We ran r²SCAN+U on orthorhombic BaNd₂CuO₅ (space group Pnma, #62) and found that its density ρ is 7.01 g/cc and its signed distance to the hull of all other phases (positive above) is 13 meV atom⁻¹.
When cubic K₄Sr₁₂Sn₇Bi₁₂ (space group P-43n, #218) is calculated with r²SCAN+rVV10, the density ρ is 5.58 g/cc, the signed distance to the hull of all other phases (positive above) is 109 meV atom⁻¹ and the energy of cohesion is 3.03 eV per atom.